Relaxed structures from a DFT study of these cases:
- interstitial P in TiAlN2 (I41/amd)
- a neutral Al vacancy in TiAlN2 (I41/amd); reconstructed, with one Ti atom moved from its own site to a site of Al
- P trapped at a vacancy of Al in TiAlN2 (I41/amd)
- a neutral N vacancy in TiAlN2 (I41/amd)
- P trapped at a vacancy of N in TiAlN2 (I41/amd)
- a neutral Ti vacancy in TiAlN2 (I41/amd); reconstructed, with one Al atom moved from its own site to a site of Ti
- P trapped at a vacancy of Ti in TiAlN2 (I41/amd)
- P migration by the interstitial mechanism in TiAlN2 (I41/amd); at rest P takes a site of N and pushes that atom out

They can include metastable forms, forms that only their symmetry keeps from distorting, and reference structures, such as a clean host or a free molecule. Many lattices were held, and may come from another functional. Learned potentials proposed many of the starting structures, and made any amorphous part.

A supercell (31 Al, 64 N, 1 P and 32 Ti atoms), relaxed in r2SCAN:
128
Lattice="-8.3154 -8.3154 0 8.3154 -8.3154 0 0 8.3154 8.3222" pbc="T T T"
Ti 0.002 -12.465 0.019
Al -2.087 -10.4 0.002
Al 2.123 -10.389 0.044
Ti -4.156 -8.334 0
Ti -0.006 -8.321 0.006
Al -2.083 -6.251 0.004
Al -6.233 -6.234 0.006
Al 2.079 -6.239 0.002
Ti 4.158 -4.161 0.018
Ti -0.044 -4.121 0.012
N -2.082 -12.477 0.105
N 2.083 -12.466 0.104
N -6.234 -8.316 0.093
N -2.083 -8.319 0.108
N 2.084 -8.316 0.104
N 6.236 -8.231 0.119
N -2.084 -4.231 0.124
N 2.079 -4.167 0.097
N -2.106 -10.401 1.974
N 1.992 -10.377 2.03
N -6.236 -6.252 1.981
N -2.082 -6.265 1.991
N 2.084 -6.253 1.981
N 6.236 -6.223 1.992
N 2.063 -2.084 1.975
Ti 0.02 -14.524 2.081
Ti -0.053 -10.405 2.057
Al 2.044 -8.361 2.075
Al -2.082 -8.316 2.082
Ti -4.17 -6.291 2.091
Ti -0.002 -6.24 2.081
Ti 4.152 -6.197 2.081
Al -2.136 -4.199 2.093
Al 2.063 -4.161 2.071
Al 6.237 -4.167 2.083
Al -6.155 -4.086 2.073
Ti -0.003 -2.083 2.07
Ti 4.149 -2.095 2.071
N -2.201 -2.029 2.107
Al 2.065 -0.004 2.07
Al -2.022 0.072 2.098
N -0.013 -12.472 2.186
N 4.218 -8.411 2.216
N -4.168 -8.338 2.183
N -0.016 -8.314 2.186
N -4.14 -4.256 2.162
N -0.024 -4.156 2.185
N 4.147 -4.174 2.188
N -0.006 0.006 2.185
P -3.947 -1.849 2.31
N -2.085 -8.315 4.059
N 2.081 -8.314 4.055
Al -4.154 -4.181 4.123
N -2.076 -4.161 4.067
N 2.07 -4.163 4.053
N 6.23 -4.162 4.06
N -6.231 -4.149 4.051
Ti 2.058 -2.083 4.14
N -4.138 -2.049 4.119
N -2.059 0.02 4.083
N 2.071 -0.001 4.057
Ti 2.014 -10.388 4.168
Al -0.021 -8.304 4.16
Al 4.163 -8.251 4.206
Ti -6.236 -6.232 4.154
Ti -2.078 -6.241 4.162
Ti 2.071 -6.239 4.16
Al -0.002 -4.172 4.16
Al 4.154 -4.159 4.164
Al 8.309 -4.166 4.156
Ti -1.998 -2.067 4.241
N 4.143 -2.085 4.25
Ti 6.226 -2.082 4.16
Al 0.015 0.021 4.169
Al 4.153 -0.009 4.16
Ti -2.069 2.088 4.173
N -0.005 -10.393 4.25
N -4.158 -6.241 4.264
N -0.004 -6.24 4.27
N 4.159 -6.243 4.268
N 0.013 -2.078 4.278
N 0.004 2.089 4.273
N 0.005 -8.324 6.139
N 0.004 -4.16 6.143
N 4.152 -4.159 6.136
N -4.159 -4.127 6.111
N -4.159 -0.014 6.141
N 0.009 0.007 6.146
N 4.152 -0.003 6.124
N 0.007 4.17 6.141
Ti 2.078 -8.31 6.23
Al -4.153 -6.228 6.24
Ti -6.227 -4.159 6.216
Ti 2.071 -4.159 6.248
Ti -2.076 -4.136 6.229
Al -8.301 -2.081 6.229
Al 4.117 -2.082 6.197
N 6.245 -2.078 6.231
Ti -2.064 -0.014 6.249
N -2.082 -6.231 6.335
Al -0.006 -6.235 6.255
N 2.083 -6.236 6.344
N -6.208 -2.077 6.318
Al -4.156 -2.079 6.262
Al 0.036 -2.081 6.262
N 2.063 -2.078 6.333
Ti 2.072 0.003 6.252
Ti 6.233 -0.022 6.279
Al -4.153 2.088 6.258
N -2.081 2.081 6.343
Al 0 2.09 6.257
N 2.085 2.084 6.34
Ti -2.082 4.185 6.281
N -2.09 -2.077 6.365
N 4.098 -2.076 8.142
N 0.009 -6.231 8.224
N -4.163 -2.083 8.218
N -0.005 -2.078 8.224
Ti 4.202 -0.028 8.245
N -4.165 2.079 8.231
N 0.005 2.075 8.226
N 4.152 2.072 8.219
N 0.08 6.239 8.204
Al -2.076 -6.219 8.318
Ti 4.197 -4.11 8.296
Al -6.232 -2.083 8.317
Ti 6.237 -2.072 8.268
Ti 8.28 -0.033 8.32

A supercell (31 Al, 64 N, 1 P and 32 Ti atoms), relaxed in r2SCAN:
128
Lattice="-8.3154 -8.3154 0 8.3154 -8.3154 0 0 8.3154 8.3222" pbc="T T T"
Ti 0 -12.468 0.018
Al -2.086 -10.398 0.002
Al 2.06 -10.389 0.043
Ti -4.156 -8.326 0.005
Ti -0.011 -8.315 0.004
Al -2.07 -6.256 0.001
Al -6.245 -6.241 0.005
Al 2.062 -6.229 -0.001
Ti 4.158 -4.162 0.021
Ti -0.046 -4.121 0.007
N -2.08 -12.476 0.106
N 2.081 -12.473 0.104
N 4.099 -10.366 0.084
N -6.233 -8.311 0.095
N -2.082 -8.317 0.107
N 2.078 -8.303 0.099
N 6.244 -8.216 0.11
N -2.081 -4.242 0.121
N 2.078 -4.168 0.099
P 4.359 -10.176 1.902
N -2.104 -10.399 1.974
N 1.984 -10.376 2.012
N -2.082 -6.265 1.99
N 2.081 -6.25 1.979
N -6.238 -6.25 1.981
N 6.237 -6.22 1.988
N 2.059 -2.083 1.977
N -2.22 -2.035 2.047
Ti 0.018 -14.524 2.084
Al 2.152 -12.402 2.075
Ti -0.055 -10.404 2.062
Al 2.039 -8.361 2.072
N 4.209 -8.425 2.127
Al -2.082 -8.314 2.084
Al 6.292 -8.243 2.092
Ti -4.169 -6.287 2.096
Ti -0.003 -6.239 2.085
Ti 4.152 -6.195 2.072
N -4.14 -4.236 2.141
Al -2.132 -4.199 2.094
Al 2.062 -4.16 2.073
Al 6.236 -4.165 2.085
Ti -0.002 -2.082 2.059
Ti 4.146 -2.091 2.068
Al 2.064 -0.002 2.073
N -0.012 -12.471 2.186
N -4.17 -8.336 2.184
N -0.016 -8.313 2.185
N -0.027 -4.154 2.183
N 4.146 -4.169 2.188
N -0.01 0.004 2.182
N 2.095 -8.318 4.047
N -2.085 -8.315 4.059
N -2.082 -4.158 4.065
N 2.072 -4.161 4.055
N 6.225 -4.161 4.061
N -6.226 -4.149 4.05
Al -4.152 -4.097 4.119
Ti 2.057 -2.081 4.14
N -2.079 0.012 4.068
N 2.069 -0.001 4.058
Al -0.003 -12.471 4.157
N 0.009 -10.393 4.247
Al -0.014 -8.315 4.159
Ti -6.23 -6.227 4.152
Ti -2.085 -6.236 4.16
Ti 2.084 -6.245 4.153
Ti 6.232 -6.235 4.165
Al -0.004 -4.161 4.16
Al 4.153 -4.155 4.162
Ti -6.23 -2.076 4.181
Ti -2.061 -2.072 4.242
N 4.142 -2.081 4.246
Ti 6.222 -2.08 4.16
Al -4.151 -0.042 4.177
Al 0.009 0.008 4.166
Al 4.151 -0.008 4.159
N 4.158 -6.254 4.256
N -4.158 -6.243 4.261
N -0.001 -6.239 4.265
N -4.153 -2.069 4.328
N -0.006 -2.077 4.271
N 0 2.086 4.267
N 0.007 -8.323 6.135
N -4.16 -4.162 6.137
N 0.01 -4.153 6.142
N 4.153 -4.131 6.148
N 0.008 0.001 6.143
N 4.154 -0.021 6.131
N 0.005 4.17 6.138
Ti 2.088 -8.312 6.229
Al -4.152 -6.201 6.229
Al -0.001 -6.233 6.244
Ti -6.225 -4.158 6.219
Ti -2.078 -4.136 6.23
Al -8.28 -2.08 6.22
Al 4.13 -2.07 6.19
N 6.22 -2.075 6.231
N -4.16 0.012 6.152
Ti -2.074 -0.018 6.243
Al -4.152 2.059 6.243
Al -0.004 2.09 6.246
N -2.076 -6.231 6.332
N 2.085 -6.234 6.339
Ti 2.077 -4.16 6.255
N -6.23 -2.078 6.335
Al -4.163 -2.086 6.268
Al 0.017 -2.08 6.254
Ti 2.074 0.009 6.256
Ti 6.236 -0.015 6.276
N -2.082 2.081 6.338
N 2.079 2.082 6.337
Ti -2.084 4.184 6.282
N -2.071 -2.078 6.374
N 2.108 -2.076 6.366
N 0.013 -6.229 8.219
N -4.164 -2.081 8.22
N 0 -2.077 8.222
Ti 4.202 0.053 8.25
N -4.165 2.072 8.227
N 0.002 2.076 8.221
N 4.152 2.092 8.21
N 0.088 6.241 8.2
Al -2.059 -6.21 8.314
Al -6.234 -2.082 8.318
Ti 6.283 -2.071 8.259
Ti 8.283 -0.029 8.313
Ti -4.118 4.129 8.306

A supercell (31 Al, 64 N, 1 P and 32 Ti atoms), relaxed in r2SCAN:
128
Lattice="-8.3154 -8.3154 0 8.3154 -8.3154 0 0 8.3154 8.3222" pbc="T T T"
Al -2.079 -14.544 0.001
Ti 0.006 -12.464 0.017
Al -2.079 -10.4 -0.001
Ti -4.15 -8.335 0
Ti -0.004 -8.321 0
Al -6.232 -6.244 0.003
Al -2.083 -6.244 0.005
Ti 4.164 -4.161 0.018
Ti -0.044 -4.126 0.015
Ti -0.037 -0.032 0.006
N -2.075 -12.474 0.107
N 2.081 -12.459 0.109
N -6.23 -8.316 0.096
N -2.077 -8.325 0.105
N 2.078 -8.312 0.099
N 6.228 -8.237 0.123
N -2.085 -4.234 0.124
N 2.085 -4.167 0.094
N -2.069 -10.4 1.971
N -6.237 -6.254 1.981
N -2.083 -6.266 1.986
N 2.077 -6.236 1.982
N 6.229 -6.239 1.987
Ti 0.032 -2.089 2.05
N 2.096 -2.087 1.978
Ti -0.005 -14.543 2.079
Ti -4.145 -10.411 2.072
Ti -0.033 -10.399 2.078
N 2.186 -10.339 2.05
Al -6.241 -8.315 2.071
Al -2.072 -8.319 2.08
Al 2.02 -8.251 2.078
Ti -4.144 -6.292 2.09
Ti -0.026 -6.224 2.08
Ti 4.164 -6.196 2.08
Al -6.177 -4.196 2.076
Al 2.07 -4.168 2.071
Al 6.245 -4.164 2.081
Al -2.159 -4.091 2.092
N -2.024 -2.062 2.089
Al -2.049 -0.042 2.094
N 0.018 -12.47 2.187
N 4.109 -8.415 2.212
N -4.158 -8.338 2.182
N 0 -8.311 2.187
N -4.169 -4.255 2.161
N 0.004 -4.159 2.182
N 4.158 -4.175 2.187
N 0.008 0.002 2.183
P 3.948 -10.167 2.298
Ti -2.074 -10.399 4.15
N -2.078 -8.313 4.058
N 2.059 -8.306 4.07
Ti -2.081 -6.233 4.147
N -6.24 -4.152 4.055
Al -4.162 -4.18 4.122
N -2.084 -4.159 4.061
N 2.08 -4.16 4.056
N 6.238 -4.167 4.055
N -4.191 -2.052 4.098
Ti 2.076 -2.082 4.149
N -2.082 0.009 4.065
N 2.079 -0.003 4.055
Ti 2 -10.384 4.224
Al -0.021 -8.297 4.168
Al 4.154 -8.255 4.203
Ti 2.068 -6.23 4.178
Ti 6.241 -6.239 4.152
Al 0 -4.168 4.155
Al 4.162 -4.16 4.163
Ti -2.007 -2.074 4.185
N 4.152 -2.085 4.25
Al 0.014 0.013 4.159
Al 4.163 -0.009 4.159
Ti 2.077 2.075 4.166
Al -0.006 4.143 4.16
N -0.011 -10.393 4.266
N -4.16 -6.239 4.263
N -0.005 -6.232 4.272
N 4.154 -6.246 4.267
N 0.01 -2.079 4.262
N 0.002 2.079 4.269
N -0.001 -8.32 6.147
N 0.002 -4.155 6.14
N 4.154 -4.161 6.134
N -4.164 -4.123 6.109
N -4.164 -0.021 6.139
N 0.004 0 6.137
N 4.153 -0.002 6.122
N 0.002 4.165 6.143
Ti 2.071 -8.305 6.236
Al -4.146 -6.227 6.239
Ti -6.234 -4.163 6.217
Ti 2.071 -4.163 6.241
Ti -2.078 -4.134 6.227
Al 0.028 -2.082 6.248
Al 4.132 -2.082 6.195
N 6.24 -2.078 6.245
Ti -2.07 -0.021 6.242
Ti 2.071 0.009 6.24
Al -0.001 6.234 6.243
N -2.085 -6.23 6.337
Al -0.018 -6.233 6.257
N 2.081 -6.235 6.348
N -6.218 -2.078 6.34
Al -4.172 -2.08 6.267
N -2.094 -2.078 6.347
N 2.061 -2.078 6.319
Ti 6.23 -0.026 6.282
Al -4.146 2.087 6.257
N -2.084 2.077 6.34
Al -0.013 2.087 6.253
N 2.082 2.083 6.339
Ti -2.083 4.186 6.281
N 4.088 -2.075 8.137
N 0.008 -6.232 8.225
N -4.155 -2.083 8.219
N 0.021 -2.077 8.228
Ti 4.192 -0.028 8.241
N -4.165 2.077 8.229
N 0.004 2.075 8.223
N 4.15 2.073 8.217
N 0.078 6.237 8.21
Ti 4.195 -4.11 8.295
Al -6.225 -2.085 8.321
Al 2.115 -2.072 8.31
Ti 6.228 -2.077 8.312
Al 2.077 2.086 8.317

A supercell (32 Al, 63 N, 1 P and 32 Ti atoms), relaxed in r2SCAN:
128
Lattice="-8.3154 -8.3154 0 8.3154 -8.3154 0 0 8.3154 8.3222" pbc="T T T"
Al -6.222 -10.367 0.001
Al -2.079 -10.393 0.001
Al 2.064 -10.367 0.001
Ti -8.294 -8.309 0.003
Ti -4.18 -8.321 0.004
Ti 0.021 -8.32 0.003
Ti 4.135 -8.308 0.004
Al -6.252 -6.263 0.001
Al 2.093 -6.263 0.001
Al 6.236 -6.236 0.001
N -2.079 -12.472 0.106
N 2.015 -12.472 0.119
N -6.237 -8.315 0.108
N -2.079 -8.341 0.101
N 2.078 -8.315 0.108
N 6.236 -8.289 0.101
P -2.08 -4.156 0.073
N 2.142 -4.157 0.119
N -2.079 -10.388 1.972
N 2.074 -10.389 1.983
N -2.08 -6.287 2.007
N -6.242 -6.24 1.983
N 2.083 -6.24 1.983
N 6.236 -6.242 1.972
N 2.083 -2.074 1.983
N -2.079 -2.027 2.007
Al -2.079 -12.472 2.071
Ti 0.001 -10.393 2.079
Al -2.079 -8.328 2.095
Al 2.078 -8.315 2.09
Ti -4.16 -6.237 2.083
Ti 0.001 -6.236 2.083
Ti 4.156 -6.237 2.079
Al -6.248 -4.157 2.098
Al 2.09 -4.157 2.098
Ti -4.16 -2.078 2.083
Ti 0.001 -2.078 2.083
Ti 4.156 -2.077 2.079
Al -2.079 0.015 2.096
Al 2.078 0 2.09
Ti 0.001 2.079 2.079
N -0.002 -12.472 2.185
N -4.163 -8.316 2.185
N 0.004 -8.316 2.185
N 4.153 -8.313 2.185
N -4.187 -4.157 2.211
N 0.028 -4.157 2.211
N 4.159 -4.157 2.185
N 0.004 0.002 2.185
Al -2.08 -4.158 2.262
N 6.236 -4.157 4.014
N -2.079 -8.32 4.064
N 2.078 -8.315 4.061
N -6.242 -4.157 4.067
N -2.079 -4.157 4.117
N 2.084 -4.157 4.067
N -2.079 0.006 4.064
N 2.078 0.001 4.061
Ti -2.079 -10.394 4.154
Ti 2.077 -10.388 4.167
Al 0.005 -8.317 4.161
Al 4.152 -8.312 4.161
Ti -2.079 -6.252 4.18
Ti 2.079 -6.242 4.166
Ti 6.236 -6.236 4.154
Al -8.29 -4.157 4.15
Al -4.187 -4.157 4.177
Al 0.028 -4.157 4.177
Al 4.132 -4.157 4.15
Ti -2.079 -2.062 4.18
Ti 2.079 -2.072 4.166
Al 0.005 0.003 4.161
Al 4.152 -0.002 4.161
Ti 2.077 2.074 4.166
N 0.002 -10.389 4.261
N -4.159 -6.238 4.268
N 0 -6.238 4.268
N 4.154 -6.241 4.261
N -4.159 -2.076 4.268
N 0 -2.076 4.268
N 4.154 -2.073 4.261
N 0.002 2.075 4.261
N -0.001 -8.312 6.136
N -4.149 -4.157 6.142
N -0.01 -4.157 6.142
N 4.145 -4.157 6.113
Ti 6.236 -4.157 6.103
N -4.158 -0.002 6.136
N -0.001 -0.002 6.135
N 4.158 0.003 6.136
N 0.012 4.158 6.113
Al -0.001 -10.391 6.24
Ti -2.079 -8.301 6.219
Ti 2.078 -8.315 6.237
Al 0.002 -6.238 6.243
Ti -6.227 -4.157 6.248
Ti -2.079 -4.157 6.245
Ti 2.069 -4.157 6.248
Al -4.161 -2.076 6.243
Al 0.003 -2.076 6.243
Al 4.157 -2.076 6.24
Ti -2.079 -0.012 6.219
Ti 2.078 0.001 6.237
Al -4.159 2.077 6.239
Al 0 2.077 6.24
Al 4.154 2.078 6.243
N 2.068 -6.237 6.342
N -6.227 -2.077 6.343
N 2.069 -2.077 6.343
N 6.236 -2.05 6.308
N -2.079 2.052 6.309
N 2.088 2.078 6.343
N -2.079 -6.234 6.351
N -2.079 -2.08 6.351
N 0 -6.238 8.219
N -4.159 -2.077 8.219
N 0 -2.076 8.219
N 4.11 -2.052 8.215
N -4.205 2.054 8.215
N 0.046 2.054 8.215
N 4.157 2.078 8.219
N 0.046 6.263 8.215
Ti -4.157 -4.157 8.321
Ti -0.001 -4.157 8.321
Ti 4 -4.158 8.292
Al 6.236 -1.906 8.309
Al -2.08 1.909 8.309
Ti 0.156 4.158 8.294

A supercell (32 Al, 64 N, 1 P and 31 Ti atoms), relaxed in r2SCAN:
128
Lattice="-8.3154 -8.3154 0 8.3154 -8.3154 0 0 8.3154 8.3222" pbc="T T T"
Ti 0.002 -12.459 0.002
Al -6.187 -10.374 0.005
Al -2.08 -10.393 0.005
Al 2.051 -10.407 0.001
N 6.339 -8.394 0.048
Al -8.254 -8.256 0.001
Ti -4.143 -8.309 0.007
Ti 0.003 -8.31 0.002
Ti 4.097 -8.339 0.002
Al -2.091 -6.261 0.003
Al -6.241 -6.239 0.001
Al 2.076 -6.235 0.001
Ti -0.028 -4.214 0
Ti 4.155 -4.162 0.001
Ti -4.136 -4.138 0.001
N -2.076 -12.472 0.109
N 2.067 -12.49 0.103
N -6.301 -8.325 0.082
N -2.082 -8.316 0.108
N 2.063 -8.301 0.108
N -2.078 -4.28 0.087
N 2.066 -4.141 0.103
N -2.081 -10.39 1.98
N 2.068 -10.393 1.985
N -2.081 -6.254 1.99
N 6.242 -6.263 1.956
N -6.242 -6.234 1.979
N 2.08 -6.234 1.975
N 2.073 -2.082 1.967
Ti -0.001 -10.399 2.076
Ti 4.167 -10.39 2.053
Al -2.072 -8.311 2.083
Al 2.064 -8.316 2.083
Ti -4.159 -6.241 2.072
Ti -0.007 -6.231 2.062
Ti 4.165 -6.244 2.065
Ti 8.313 -6.195 2.12
Al -6.226 -4.152 2.077
Al 2.083 -4.165 2.076
Al -2.092 -4.13 2.054
Al 6.226 -4.149 2.082
N -2.066 -2.072 2.075
Ti -0.008 -2.119 2.147
Ti 4.154 -2.075 2.085
Al -2.054 -0.024 2.09
N 0 -0.001 2.117
Al 2.056 0.001 2.068
N -0.005 -12.473 2.189
N -4.175 -8.316 2.179
N 0.001 -8.316 2.189
N 4.177 -8.32 2.169
N -4.155 -4.153 2.179
N -0.005 -4.157 2.187
N 4.161 -4.161 2.184
N -2.077 -8.312 4.049
N 2.083 -8.313 4.051
Ti -6.238 -6.23 4.149
Ti 6.238 -6.229 4.148
N -6.238 -4.153 4.057
N -2.079 -4.159 4.06
N 2.079 -4.158 4.056
N 6.239 -4.152 4.057
Ti 2.077 -2.086 4.144
Al -4.134 -0.001 4.147
N -2.067 0.002 4.065
N 2.065 -0.001 4.051
Al -0.003 -12.458 4.17
Ti -2.081 -10.388 4.153
Al 0.006 -8.302 4.161
Ti -2.088 -6.23 4.167
Ti 2.089 -6.236 4.171
Al -4.155 -4.155 4.156
Al -0.005 -4.186 4.168
Al 4.162 -4.156 4.162
Ti -6.225 -2.077 4.165
Ti -2.077 -2.089 4.2
Al 0.001 0.005 4.155
Al 4.13 -0.001 4.151
N 0.004 -10.38 4.262
N -4.162 -6.236 4.263
N 0.001 -6.244 4.266
N 4.162 -6.237 4.261
N -4.153 -2.077 4.266
N -0.003 -2.076 4.271
N 4.16 -2.077 4.278
N 0.001 2.078 4.267
N -4.162 -4.154 6.138
N 0 -4.173 6.144
N 4.161 -4.151 6.141
N -4.156 -0.001 6.135
N -0.002 0.001 6.133
N 4.156 -0.002 6.134
N 0 4.18 6.147
Ti -2.116 -8.276 6.163
N 0.006 -8.31 6.191
Ti 2.127 -8.305 6.19
Al 0.008 -6.253 6.25
Ti -2.078 -4.157 6.245
Ti 2.072 -4.164 6.243
Al -8.257 -2.052 6.21
Al -4.153 -2.086 6.245
Al 0.008 -2.073 6.244
Al -4.154 2.087 6.244
Al 0.003 2.063 6.238
Al 4.144 2.087 6.243
Ti 2.078 4.157 6.247
N -2.083 -6.23 6.34
N 2.084 -6.238 6.34
N 2.054 -2.08 6.33
Al 4.118 -2.088 6.263
Ti -2.082 0 6.252
Ti 2.076 0.002 6.251
N -2.078 2.066 6.332
N 2.079 2.081 6.345
Ti -2.074 4.131 6.26
N -6.24 -2.072 6.357
N -2.077 -2.077 6.359
N 6.262 -2.044 6.386
N -0.008 -6.303 8.233
N -4.155 -2.076 8.219
N -0.003 -2.081 8.22
N 4.037 -2.074 8.224
P 6.464 -1.845 8.155
N -4.176 2.069 8.216
N 0.013 2.066 8.212
N 4.172 2.068 8.213
N -0.087 6.343 8.218
Al -2.059 -6.197 8.311

A supercell (32 Al, 64 N, 1 P and 31 Ti atoms), relaxed in r2SCAN:
128
Lattice="-8.3154 -8.3154 0 8.3154 -8.3154 0 0 8.3154 8.3222" pbc="T T T"
Al 2.054 -14.57 0.001
Al -2.051 -14.528 0.014
Ti 0.006 -12.451 0.007
Ti 4.15 -12.473 0.001
Al -2.08 -10.404 0.004
Ti -4.138 -8.313 0.009
Ti -0.002 -8.313 0.006
Ti 4.108 -8.316 0.026
Al -2.08 -6.231 0.003
Al 2.081 -6.234 0.002
Ti 0.016 -4.176 0.006
N -2.073 -12.451 0.087
N 2.076 -12.476 0.105
N -6.298 -8.317 0.083
N -2.08 -8.316 0.124
N 2.068 -8.315 0.092
N 6.362 -8.343 0.097
N 2.08 -4.159 0.102
N -2.071 -4.146 0.121
P -1.834 -0.189 1.845
N -2.081 -10.391 1.984
N 2.064 -10.409 1.971
N -6.25 -6.245 1.978
N -2.08 -6.245 1.978
N 2.074 -6.223 1.979
N 6.25 -6.099 1.984
N 2.086 -2.083 1.97
N -2.047 -1.972 1.956
Ti -0.027 -14.46 2.108
Al -2.1 -12.431 2.083
Ti 0.012 -10.404 2.069
Ti 4.11 -10.351 2.071
Al -6.219 -8.31 2.055
Al -2.068 -8.32 2.088
Al 2.04 -8.301 2.091
Ti 4.192 -6.274 2.073
Ti -4.166 -6.242 2.072
Ti 0.002 -6.227 2.067
Al -6.227 -4.151 2.082
Al -2.089 -4.226 2.088
Al 2.112 -4.188 2.082
Ti 0.052 -2.159 2.11
Ti 4.14 -2.072 2.073
N -0.076 -0.023 2.1
N 0.017 -12.452 2.193
N -4.17 -8.314 2.183
N -0.001 -8.313 2.19
N 4.01 -8.319 2.174
N -0.004 -4.17 2.192
N 4.149 -4.155 2.182
N -4.142 -4.146 2.182
N -2.076 -4.157 4.048
N 2.04 -0.001 4.03
N -2.076 -8.313 4.058
N 2.049 -8.315 4.073
Ti 6.239 -6.241 4.13
N -6.234 -4.154 4.059
N 2.078 -4.16 4.061
N 6.238 -4.144 4.072
Ti 2.071 -2.081 4.141
Al -4.09 0.003 4.126
Al -0.001 -12.445 4.174
Al 0.004 -8.314 4.173
Ti -6.243 -6.235 4.153
Ti -2.087 -6.241 4.184
Ti 2.087 -6.245 4.18
Al -4.159 -4.15 4.155
Al 0.004 -4.181 4.174
Al 4.158 -4.158 4.157
Ti -6.229 -2.069 4.164
Ti -2.075 -2.067 4.182
Ti 6.23 -2.073 4.186
N -2.064 -0.005 4.182
Al -0.034 0.005 4.178
Al 4.133 0 4.152
N -0.005 -10.383 4.273
N -4.165 -6.242 4.263
N 0 -6.246 4.274
N 4.164 -6.24 4.26
N -4.15 -2.073 4.261
N -0.005 -2.074 4.265
N 4.154 -2.072 4.263
N -0.005 2.074 4.26
N -4.154 -4.159 6.134
N 0 -4.168 6.146
N 4.159 -4.157 6.136
N -4.152 0.002 6.139
N 4.154 0 6.135
N 0.002 4.167 6.145
Ti -2.118 -8.32 6.177
N 0.004 -8.316 6.198
Ti 2.138 -8.309 6.182
Ti -2.08 -4.16 6.234
Ti 2.083 -4.167 6.247
Ti 6.235 -4.155 6.241
Al -8.298 -2.068 6.25
Al -4.158 -2.081 6.242
Al 0.008 -2.076 6.243
Al 4.138 -2.081 6.242
N 0.002 0.002 6.151
Ti 2.076 0.006 6.241
Al -4.145 2.084 6.242
Al -0.005 2.078 6.242
Al 4.156 2.079 6.247
Ti 2.084 4.155 6.245
Al -0.004 -6.248 6.256
N 2.088 -6.24 6.343
N -6.226 -2.076 6.336
N -2.077 -2.077 6.35
N 2.078 -2.08 6.343
N 6.232 -2.079 6.334
Ti -2.082 -0.002 6.301
N 2.079 2.08 6.346
N -2.082 -6.245 6.355
N -2.077 2.081 6.35
Al 0.061 -8.316 8.221
N 0 -6.309 8.236
N -4.159 -2.077 8.217
N 0.001 -2.075 8.216
N 4.169 -2.074 8.22
N -4.157 2.081 8.221
N -0.001 2.08 8.218
N 4.171 2.072 8.223
N 0.009 6.302 8.23
Ti -4.159 -4.155 8.318
Al -6.25 -2.062 8.312
Al 2.07 -2.081 8.317
Al -2.051 6.193 8.276

A supercell (32 Al, 64 N, 1 P and 31 Ti atoms), relaxed in r2SCAN:
128
Lattice="-8.3154 -8.3154 0 8.3154 -8.3154 0 0 8.3154 8.3222" pbc="T T T"
Ti 0.001 -12.461 0
Al -6.223 -10.375 0.003
Al -2.086 -10.393 0.004
Al 2 -10.395 0.01
Al -8.276 -8.342 0.002
Ti -4.146 -8.303 0.008
Ti 0 -8.31 0.003
Ti 4.105 -8.26 0
Al -6.262 -6.271 0.001
Al -2.069 -6.261 0.003
Al 2.055 -6.211 0
Ti 4.154 -4.166 0.003
N -2.076 -12.471 0.108
N 2.082 -12.459 0.103
N 6.285 -8.416 0.055
N -6.286 -8.302 0.082
N -2.08 -8.315 0.108
N 2.07 -8.321 0.109
N -2.086 -4.273 0.087
N 2.078 -4.166 0.102
N -2.08 -10.39 1.982
N 2.078 -10.391 1.963
N -2.081 -6.252 1.989
N 6.238 -6.263 1.955
N -6.242 -6.229 1.976
N 2.079 -6.238 1.977
N -2.082 -2.075 2.048
N 2.088 -2.084 1.992
Ti -0.004 -10.397 2.081
Al -2.073 -8.31 2.083
Al 2.068 -8.312 2.084
Ti -4.16 -6.239 2.061
Ti -0.006 -6.234 2.072
Ti 4.161 -6.242 2.058
Ti 8.312 -6.2 2.117
Al -6.225 -4.154 2.075
Al 2.086 -4.162 2.077
Al -2.087 -4.134 2.055
Al 6.228 -4.148 2.082
Ti -4.148 -2.073 2.103
Ti -0.001 -2.118 2.094
Ti 4.154 -2.075 2.085
Al -2.052 -0.023 2.091
N -0.004 -0.005 2.116
Al 2.058 -0.001 2.065
N -0.006 -12.475 2.188
N -4.173 -8.318 2.179
N 0.001 -8.315 2.191
N 4.171 -8.319 2.174
N -4.156 -4.152 2.181
N -0.004 -4.154 2.183
N 4.162 -4.157 2.185
N -2.078 -8.312 4.049
N 2.063 0.001 4.05
N 2.078 -8.315 4.054
Ti -6.249 -6.229 4.147
Ti 6.245 -6.23 4.148
N -6.24 -4.152 4.054
N -2.078 -4.158 4.058
N 2.076 -4.16 4.059
N 6.237 -4.153 4.056
Al -4.137 0.01 4.15
N -2.068 0 4.063
Al 4.128 0.014 4.146
Al -0.004 -12.446 4.172
Ti -2.084 -10.388 4.154
Al 0.003 -8.319 4.169
Ti -2.08 -6.231 4.168
Ti 2.077 -6.235 4.172
Al -4.155 -4.165 4.156
Al -0.004 -4.172 4.167
Al 4.16 -4.169 4.159
Ti -6.228 -2.077 4.16
Ti -2.083 -2.088 4.193
Ti 2.074 -2.085 4.15
Al 0.001 -0.006 4.152
N -0.005 -10.381 4.284
N -4.164 -6.234 4.258
N -0.001 -6.245 4.272
N 4.16 -6.237 4.26
N -4.153 -2.076 4.267
N -0.002 -2.076 4.268
N 4.153 -2.077 4.26
N -0.001 2.077 4.267
N -4.16 -4.155 6.135
N 0.002 -4.168 6.146
N 4.16 -4.151 6.14
N -4.155 0.001 6.134
N 0 -0.002 6.135
N 4.152 0.002 6.13
N -0.003 4.179 6.148
Ti -2.122 -8.273 6.164
N -0.001 -8.316 6.199
Ti 2.125 -8.313 6.195
Al -4.176 -6.215 6.233
Ti -2.075 -4.157 6.243
Ti 2.072 -4.169 6.25
Ti -6.238 -4.149 6.244
Al -4.159 -2.086 6.246
Al -0.004 -2.072 6.242
Al 4.105 -2.089 6.209
Ti -2.079 0.001 6.25
Al -4.156 2.076 6.237
Al 0.004 2.071 6.242
Al 0.005 -6.264 6.258
N -2.087 -6.228 6.342
N 2.079 -6.24 6.343
Al -8.278 -2.054 6.279
N -6.212 -2.073 6.328
Ti 2.077 0.009 6.253
N -2.078 2.065 6.332
N 2.075 2.084 6.342
Ti -2.075 4.124 6.256
N -2.08 -2.077 6.355
N 2.09 -2.079 6.369
N 6.226 -2.047 6.389
N -0.023 -6.327 8.237
N -4.158 -2.075 8.224
N -0.013 -2.08 8.216
N 4.302 -2.049 8.205
P 6.075 -1.866 8.157
N -4.175 2.061 8.211
N 0.009 2.079 8.215
N 4.161 2.09 8.207
Al -2.056 -6.19 8.312
Ti -4.133 4.104 8.32
Ti -0.025 4.168 8.321
N 0.117 6.304 8.251
